Calculated properties

Crystal, Space group, System, Functional, Result
LiMgPdSn-type MnFeCoGa, -, +1.5% (001) biaxial strain, LAK, DOS within ~0.2 eV of E_F 0.382 states/eV per atom; average Fermi velocity 5.265 10⁵ m/s; spin polarization around the Fermi energy -8.34 %; maximum atom-resolved spin moment 3.325 μB
NiAs-type AlAs, P63/mmc, -, r2SCAN+D3(BJ), DOS within ~0.2 eV of E_F 0.149 states/eV per atom
PbHgSSe, R-3m, -, PBEsol, DOS within ~0.2 eV of E_F 0.137 states/eV per atom
Ni2Al3, I4/mmm, -1.2% [100] uniaxial strain, N12, DOS within ~0.2 eV of E_F 0.254 states/eV per atom; energy relative to the unstrained structure 0.625 meV/atom; uniaxial stress σ (positive in tension) -1.623 GPa
Ti3VC3N, R3m, -, r2SCAN+D3(BJ), DOS within ~0.2 eV of E_F 0.318 states/eV per atom
InPd2SnBi, C2/m, -, PBEsol, DOS within ~0.2 eV of E_F 0.425 states/eV per atom; modulus of rigidity (Hill average) 25.24 GPa; Young's modulus (Voigt–Reuss–Hill average) 69.28 GPa; ν_VRH 0.372; isotropic aggregate V_P 3.548 km/s; transverse sound velocity v_t of the polycrystalline aggregate 1.600 km/s
NbCr5, Cmmm, -, revTPSS, DOS within ~0.2 eV of E_F 0.635 states/eV per atom
RhCo2Ir2Al5, P4/mmm, on the lattice of RhCo2Ni2Al5, optB88-vdW, DOS within ~0.2 eV of E_F 0.282 states/eV per atom; spin polarization around the Fermi energy 8.99 %; maximum atom-resolved spin moment 0.264 μB
Cu2SnGeS6, R3, -, LDA, DOS within ~0.2 eV of E_F 0.655 states/eV per atom
HfTa2Zn3, P4/mmm, -, r2SCAN, DOS within ~0.2 eV of E_F 0.463 states/eV per atom
TiRu6Al, Pmm2, -, LDA, DOS within ~0.2 eV of E_F 0.960 states/eV per atom
HfCoGa5, P4/mmm, -, BEEF-vdW, DOS within ~0.2 eV of E_F 0.379 states/eV per atom
Sc2N3, P-3m1, at the lattice parameters of U2N3, PBEsol, DOS within ~0.2 eV of E_F 1.039 states/eV per atom
ZnAu, P4/mmm, at the lattice parameters of TaAu, WC, DOS within ~0.2 eV of E_F 0.310 states/eV per atom; average Fermi velocity 11.49 10⁵ m/s
Co4Rh5Zn, P4/mmm, -, r2SCAN, DOS within ~0.2 eV of E_F 0.774 states/eV per atom; spin polarization around the Fermi energy -40.20 %; maximum atom-resolved spin moment 2.133 μB
Ti4Ni3, P6/mmm, -, r2SCAN, DOS within ~0.2 eV of E_F 0.962 states/eV per atom; modulus of rigidity (Hill average) 82.91 GPa; Young's modulus (Voigt–Reuss–Hill average) 213.2 GPa; C11 319.9 GPa; C12 97.59 GPa; C13 98.19 GPa